{"formula": "non-crystalline RuO₂ skin on Ru(0001) carrying 3.8 OH groups per nm² (native oxide of ruthenium, modelled)", "case": "reaction hexyne → C6H10* (in which the surface's O-H bond parts; hexyne = 3-hexyne), 1.57 nm² supercell", "xc": "r2SCAN+rVV10", "remark": "one patch of a glass that a learned potential made", "length of the new C-O bond in the product (shorter of two) [Å]": 1.33, "length of the new C-O bond in the product (longer of two) [Å]": 1.37}
{"formula": "hydroxyl-covered hexagonal La₂O₃(0001) (OH coverage 10.0 nm⁻²)", "case": "reaction Ru(tmm)(CO)3 → RuC7H6O3* (in which the surface's O-H bond parts; Ru(tmm)(CO)3 = tricarbonyl(trimethylenemethane)ruthenium), 1.20 nm² supercell", "xc": "r2SCAN+rVV10", "remark": "the slab has a lower form; the surface has many forms, and lower ones may exist", "length of the new C-O bond in the product [Å]": 1.33}